Calculated properties

| Crystal | Case | Functional | Remark | ¹⁷O a_iso [MHz] | Smallest-magnitude principal value of the ¹⁷O hyperfine tensor [MHz] | ¹⁷O hyperfine coupling Ayy (intermediate-magnitude principal value) [MHz] | ¹⁷O HFC tensor principal value of greatest magnitude [MHz] |
|---|---|---|---|---|---|---|---|
| amorphous oxide of In and Ga in the atomic ratio 2:1 | O atom (neighbours In at 2.14 Å (which has 3 O), In at 2.18 Å (5 O), In at 2.19 Å (6 O), In at 2.39 Å (6 O); 2.81 Å from the defect) at an O vacancy holding one H (charge 0; as H on metal; the missing O was bonded to 2 In and 2 Ga; nearest metals Ga at 1.9 Å, Ga at 2.1 Å, In at 2.2 Å, In at 2.6 Å and Ga at 3.4 Å) | r2SCAN meta-GGA | not checked against measurements; a learned potential made the glass; the structure isn't a minimum in HSE06; it may ionize in a larger cell; this form is never the stable one in HSE06 | -91.0 | -77.0 | -77.0 | -120 |